First-principles data

* La2Ru4ZnGe3 [P-4m2]: DFT-r2SCAN density 8.625 g/cm³, mean distance to the nearest neighbour 2.629 Å, lattice constant a 4.353 Å, lattice constant c 9.810 Å, mean distance from the Ru site to its first shell of neighbours 2.488 Å
* A15 trivanadium silicide [Pm-3n], -3% axial strain in the [110] direction: DFT-r2SCAN density 5.914 g/cm³, mean distance to the nearest neighbour 2.368 Å, shortest distance from Si to its first shell of neighbours 2.586 Å, longest distance from Si to its first shell of neighbours 2.628 Å, mean transverse strain 1.147 % [experiment: unstrained V3Si (A15, Pm-3n): density = 5.67 g/cm³ (fast-neutron irradiated, hydrostatic weighing)]
* CaTiZnGa [F-43m], on the lattice of CaScZnGa: DFT-r2SCAN magnetic moment 0.35 μB/atom
* Ga2AsPS6Se2 [P1]: DFT (LDA) hole mass (harmonic mean over directions) 0.817 m_e